First-principles data

| formula | space group | case | method | result |
|---|---|---|---|---|
| MnHf4N5 | I4/m | - | r2SCAN | energy of formation -1.68 eV/atom |
| CsHf12B27 | P6/mmm | - | r2SCAN | volume 10.7 Å³/atom |
| ZrTeO5 | #15 | - | r2SCAN | energy of formation -2.17 eV/atom |
| BaPd(SeO3)2 | #15 | arsenic incorporated on the selenium sublattice | r²SCAN, against HSE06's band edges | defect's donor level, below the conduction-band bottom 2.71 eV; defect's deepest level, from the nearer band edge 1.49 eV; defect's acceptor level, above the valence-band top 1.49 eV; defect's classical barrier to capture 0.43 eV; peak energy of the acceptor's emission 1.15 eV |